Calculated properties

formula; space group; functional; result
Ba₄O₃F₂; C2/m, #12; DFT (r2SCAN); "elastic stiffness constant C11 81.8 GPa; elastic stiffness constant C12 33.4 GPa; elastic stiffness constant C13 42.4 GPa; elastic stiffness constant C22 94.1 GPa; elastic stiffness constant C23 33.6 GPa; elastic stiffness constant C33 82.7 GPa"
Sc₂Cr₄Si₅; Ibam, #72; DFT (r2SCAN); "elastic stiffness constant C44 107 GPa; elastic stiffness constant C55 78.0 GPa; elastic stiffness constant C66 121 GPa"